DFT results

When La8AsSe3S4 [R-3m] is calculated with r²SCAN+rVV10, the plasma frequency is 3.37 eV, the rms Fermi velocity is 5.00 ×10⁵ m/s, the resistivity times mean free path is 23.0 ×10⁻¹⁶ Ω m², the lowest plasma frequency is 2.95 eV, the highest plasma frequency is 3.56 eV and the resistivity times mean free path along best axis is 20.9 ×10⁻¹⁶ Ω m².
When ScNb₂Si₂ [P4/mbm] is calculated with r2SCAN meta-GGA, the plasma frequency is 3.37 eV, the rms Fermi velocity is 4.17 ×10⁵ m/s, the resistivity times mean free path is 19.0 ×10⁻¹⁶ Ω m², the lowest plasma frequency is 1.79 eV, the highest plasma frequency is 5.27 eV and the resistivity times mean free path along best axis is 7.99 ×10⁻¹⁶ Ω m².